The reaction Ru(EtCp)(dmpd) → C14H19Ru* + H* (by C-H scission, on the surface's metal atoms; Ru(EtCp)(dmpd) = (2,4-dimethylpentadienyl)(ethylcyclopentadienyl)ruthenium) on bare c-TaN(100) (distorted) (1.54 nm² cell) was studied in r2SCAN+rVV10 (remark: a structure isn't fully relaxed; its electronic state is in doubt; other bonds change too; the ideal slab's distortion is peculiar to this cell), where its Bader net atomic charge of the reacting Ta at the saddle point equals 1.96 e, its Bader net atomic charge of the reacting C at the saddle point equals -0.44 e and its Bader net atomic charge of the reacting H at the saddle point equals -0.18 e.